In the lab, MoSi2 (I4/mmm) shows a work function of 4.5 eV. At the vdW-DF-C09 level, the (0001) surface of beta-MoSi2 (P6222) (11.0 Å film) shows a work function of 4.22 eV.

According to PET-MAD-S 1.6 (machine-learned potential), Se on the S site (Se_{S}) in trigonal nickel monosulfide (P-3m1, No. 164) (1 in every 18 substituted) has a substitutional energy of 0.32 eV.

According to DFT-r2SCAN, monoclinic Ga2Al3Sb5 (C2, No. 5) has a computed bandgap energy of 1.23 eV.

According to PBE+D3(BJ), the (100) facet of orthorhombic InGa2As3 (Imm2, No. 44) (thickness t = 8.2 Å) has an E_vac − E_CBM of 3.85 eV.

At the DFT-PBEsol level, the neutral Co vacancy (V_{Co}) in B20 cobalt monosilicide (Si-rich limit, 32-atom supercell) shows a formation energy E_f of 0.16 eV.

According to HSE03, a 2D form of Sn2ZrPtS8 has an E_vac − E_CBM of 5.22 eV.

According to DFT (LDA), the neutral Ge vacancy (V_{Ge}) (next to 1 Se and 5 Te) in monoclinic Sn4Ge2Se3Te3 (Pm, No. 6) (24-atom cell, μi = μi(pure element)) (remark: doubtful: it includes the strain energy of another functional's geometry) has a formation energy E_f of 0.77 eV.

According to DFT-PBEsol, rhombohedral Be2Pb2AsP3 (R3m, No. 160) has an average volume per atom of 21.3 Å^3/atom.

According to DFT-r2SCAN, the (11-20) surface of VNbC2 (P-6m2) (5.9 Å film) (remark: doubtful) has a work function of 4.01 eV.

According to rev-vdW-DF2, the (11-20) facet of rhombohedral Hg2Zn3S5 (R3m, No. 160) (thickness t = 5.9 Å) has a computed smallest valence-to-conduction band gap at the same k-point of 1.778 eV.

According to PET-MAD-S 1.6+D3(BJ) (machine-learned potential), neutral Ge on the Si site (Ge_{Si}) (site 2 of 2) in monoclinic GeSi2N4 (P2_1/m, No. 11) (28-atom cell, μi = μi(pure element)) has a formation energy E_f of 2.72 eV.

According to DFT-PBEsol, Te on the Sb site (Te_{Sb}) in tetragonal gallium antimonide (I-4m2, No. 119) ((001)-oriented, in-plane biaxial strain of +3%, 1 of 16 sites doped) has a cell parameter a of 4.452 Å, a c-axis lattice parameter of 5.956 Å, a mean distance between the dopant and its 4 nearest neighbours of 2.772 Å and a per-atom volume change ΔV/V0 of 0.241 %.